TiTaMoRu in F-43m
functional: HSE12s
near-Fermi-level density of states (DOS, window half-width ≈ 0.4 eV): 0.619 states/eV per atom

Fe13Ge3 in Pm-3m, Cr substituting for Fe (site 2 of 4), 1 in 26
functional: r2SCAN+rVV10
remark: doubtful
near-Fermi-level density of states (DOS, window half-width ≈ 0.4 eV): 0.707 states/eV per atom
DOS spin polarization near E_F: -47.15 %
total spin magnetic moment of the cell: 59.55 Bohr magnetons
highest spin magnetic moment among all atomic sites: 2.847 Bohr magnetons

YCoSi in P4/nmm
functional: LDA
near-Fermi-level density of states (DOS, window half-width ≈ 0.4 eV): 0.822 states/eV per atom

trigonal Pt3SeS3Te2 in P3m1, No. 156, Li_i^× center, 36 atoms/cell
functional: WC
near-Fermi-level density of states (DOS, window half-width ≈ 0.4 eV): 0.330 states/eV per atom

1T-TaS2, I_S center, 5.56% I-doped
functional: HSE06
near-Fermi-level density of states (DOS, window half-width ≈ 0.4 eV): 0.211 states/eV per atom

orthorhombic MgRh3In2 in Cmmm, No. 65
functional: r²SCAN
near-Fermi-level density of states (DOS, window half-width ≈ 0.4 eV): 0.254 states/eV per atom

delta-WN, La_W center, 25% La-doped
functional: r²SCAN
near-Fermi-level density of states (DOS, window half-width ≈ 0.4 eV): 0.317 states/eV per atom

trigonal AuSnAs in P3m1, No. 156, Al_Sn center, 1 in every 9 substituted
functional: PBEsol
near-Fermi-level density of states (DOS, window half-width ≈ 0.4 eV): 0.494 states/eV per atom